Computed values

Formula & Functional & Remark & Result \\
\hline
CH$_{3}$C(C)C(CH$_{2}$)CH$_{3}$* → CH$_{3}$C(CH$_{2}$)C(C)CH$_{2}$* + H* on Ru(10$\bar{1}$5) & r²SCAN+rVV10//rev-vdW-DF2 & the same calculation in rev-vdW-DF2 missed its lab check & forward activation barrier from the adsorbed reactant 0.15 eV \\
the reaction CHCCHCO* → CHCCHC* + O* on Rh(111) & optB88-vdW//rev-vdW-DF2 & the same calculation in rev-vdW-DF2 missed its lab check & forward activation barrier from the adsorbed reactant 1.71 eV; transition-state energy relative to the gas-phase reactant -2.19 eV \\
elementary step cyclo[C(CH$_{2}$CH$_{3}$)CH$_{2}$CH$_{2}$CH$_{2}$CH$_{2}$]* → cyclo[C(CH$_{2}$CH$_{3}$)CH$_{2}$CH$_{2}$CH$_{2}$CH]* + H* on the Mo(110) surface & RPBE//rev-vdW-DF2 & - & forward activation barrier from the adsorbed reactant 0.25 eV \\
decomposition of MoOBr$_{3}$* into MoOBr$_{2}$* and Br* over the Mo/Si-terminated (110) facet of MoSi$_{2}$ in its tetragonal phase & rev-vdW-DF2 & this method missed its lab check & forward activation barrier from the adsorbed reactant 0.28 eV \\